Calculated properties

Compound; Space group; Functional; Density of states within about 0.4 eV of the Fermi level [states/eV per atom]
PdTeSe; P3m1; vdW-DF-cx; 0.435